Simulation summary

## monoclinic AcKN₂H₂ (#8)
r2SCAN results
net magnetic moment μ: 0.0 μB/atom

## FeTi3TaO10 (Imma)
r²SCAN+U results
volume per atom: 12 A^3/atom

## rhombohedral Zr₃LaC₂N₂(011̄8) slab (#166)
r2SCAN results
remark: on (01−18), nearest to N
dissociation barrier of adsorbed NH₃ (r2SCAN): 0.34 eV
r2SCAN saddle-point energy for NH₃ dissociation: -0.39 eV

## monoclinic Cd₂TeO₅ (#15)
r2SCAN results
bulk modulus: 126 GPa

## monoclinic Nb₅CrAsTe₇ (#6)
r2SCAN results
remark: the magnetic order is undecided
maximum local magnetic moment: 3.23 Bohr magnetons
saturation magnetization: 0.00 T
magnitude of the spin polarisation of the Fermi-level density of states: 0.00 %
ferromagnetic stabilization energy relative to the lowest competing magnetic order: -3 meV per magnetic atom

## face-centered cubic Au
r2SCAN results
density: 18.65 g cm⁻³
signed distance to the hull of all other phases (positive above): 2 meV per atom
cohesive energy: 3.42 eV atom⁻¹
D(EF): 0.27 per eV per atom
lab value: density 19.3 g/cm³ (native gold), cohesive energy 3.8 eV per atom (heat of sublimation)

## tetragonal tantalum iridium gallium arsenide Ta₂Ir₂GaAs (#122)
r2SCAN results
shear modulus G: 79 GPa
Young's modulus: 210 GPa

## NaCu3Zr2O6 (C2/m)
r2SCAN results
formation enthalpy: -2.3 eV atom⁻¹